Computed values

When marcasite-type OsAs2 is calculated with HSE06, corrected for spin-orbit coupling, the computed energy gap is 1.22 eV. Experiment gives it an optical gap of 0.9 eV (298 K, diffuse reflectance).
We ran PBE0 on B1 RbCl (on the r2SCAN+rVV10 structure) and found that its computed energy gap is 7.09 eV. In experiments on it, the band gap is 8.2 eV (rocksalt, 80 K, direct, Γ15(3/2)-Γ1 interband threshold, optical absorption).
When orthorhombic Sb2Se3 (space group Pnma) is calculated with B3LYP, the computed energy gap is 1.91 eV. In experiments on Sb2Se3 (Pnma), the band gap is 1.2 eV (orthorhombic).
We ran PBE0 on LiLuF4 (space group I41/a) and found that its computed energy gap is 10.74 eV. Experimentally, it has a band gap of 11.0 eV (scheelite).
We ran G0W0@r2SCAN on orthorhombic ZnGeN2 (space group Pna21) (on the r2SCAN structure) and found that its computed energy gap is 3.45 eV. When ZnGeN2 (Pna21) is measured, the band gap is 3.4 eV (direct).
When CsCl-type CsAu (space group Pm-3m) (on the r2SCAN structure) is calculated with mBJ, the computed energy gap is 1.14 eV. Experiment gives CsAu (Pm-3m) an optical gap of 2.6 eV (CsCl type, 298 K).
We ran DFT-r2SCAN on Ba2B10O17 (space group P-1) and found that its computed energy gap is 6.48 eV.
When O'3-NaNiO2 is calculated with BLYP, the computed energy gap is 0.32 eV.
We ran G0W0@r2SCAN on tetragonal KN3 (space group I4/mcm, tetragonal) (on the r2SCAN structure) and found that its computed energy gap is 7.83 eV.
When Ca12Al14O33 (space group I-4, tetragonal) is calculated with r2SCAN0, the computed energy gap is 4.08 eV. Experiment gives Ca12Al14O33 (C12A7 cage structure, I-43d) an optical gap of 5.0 eV (approximate value).
When chalcopyrite CuInS2 (space group I-42d, tetragonal) (on the r2SCAN structure) is calculated with mTASK, the computed energy gap is 1.10 eV. In experiments on CuInS2 (I-42d), the band gap is 1.55 eV (chalcopyrite).
When Tl2O (space group R-3m, rhombohedral) is calculated with r2SCAN+D4, the computed energy gap is 0.88 eV.